Computed values

Compound	Symmetry	System	Theory	Remark	Result
ZnGa4As4S	R3m	(11-20) surface, 4.0 Å film	r²SCAN+D3(BJ)-ATM	-	valence band maximum below the vacuum level 5.51 eV
Sc₆Se₅S	C2/m, No. 12	neutral vacant scandium site (site 2 of 2), relative to the pure elements, supercell of 36 atoms	PBEsol	-	defect formation enthalpy ΔH_f 1.28 eV
Ti₃Zn₂N	P4₁32, No. 213	(001) face, 8.4 Å slab	HISS	-	calculated E_gap 0.00 eV
V₄C₃	Cmmm, No. 65	neutral hydrogen interstitial defect, 28-atom simulation cell	PBEsol	-	density of states within about 0.4 eV of the Fermi energy 0.556 states/eV per atom
Ca2Cu2Ga	C2/c	(100) surface, 13.7 Å film	LDA	doubtful: it includes the strain energy of another functional's geometry	E_surf 0.87 J/m^2
Sr₂SnI₆	C2/m, No. 12	sheet, 1-layer slab	r²SCAN+rVV10	-	harmonic mean of the directional hole effective masses 1.283 m_e
Tl₂Pd₃Se₄	Fmmm, No. 69	-	HSE06	-	calculated max. energy gap near E_F 0.834 eV; calculated ε(lowest unoccupied) − ε(highest occupied) 0.834 eV
LaRhP	I4₁md, No. 109	(110) face, 7.2 Å slab	vdW-DF-cx	doubtful: it includes the strain energy of another functional's geometry	E_surf 1.42 J/m^2
In₄Al₃AsSb₆	Cm, No. 8	neutral arsenic self-interstitial, 42-atom simulation cell	PBEsol	-	calculated max. energy gap near E_F 0.363 eV; calculated ε(lowest unoccupied) − ε(highest occupied) 0.000 eV
Cd₃ZnSe₃Te	Pmm2, No. 25	neutral vacant zinc site, relative to the pure elements, supercell of 32 atoms	PBEsol	-	defect formation enthalpy ΔH_f 2.59 eV
SrAuAg	Pnma, No. 62	(110) face, 4.0 Å slab	optB88-vdW	doubtful	work function 2.67 eV
MgIn2Se4	P-42m	neutral In-on-Mg antisite, 28-atom cell, from the pure elements	HSE06	doubtful: it includes the strain energy of another functional's geometry	defect formation enthalpy ΔH_f 2.47 eV
AgScInAl	Pmmm, No. 47	-	PBEsol	-	atomic volume 18.8 Å^3/atom
Y4SiSb2	I-42d	Ti substituting for Y, 1 in 16	PBEsol	-	ΔE_sub 1.43 eV
Hf₃TiTe₈	R3̄m, No. 166	sheet, 2L	rVV10	-	work function 4.97 eV
Pd₄Ga₃Ge	R3, No. 146	neutral boron interstitial defect, 32-atom simulation cell	PBEsol	-	density of states within about 0.4 eV of the Fermi energy 0.295 states/eV per atom